Computed values

trigonal Se (P3_221), +1% biaxial strain in the (0001) plane
functional: PBE+D3(BJ)
remark: without LO-TO splitting
highest optical phonon frequency at Γ: 205 cm⁻¹
experiment: unstrained Se (trigonal, P3121): highest zone-centre phonon 237 cm⁻¹ (A1 mode, Raman scattering)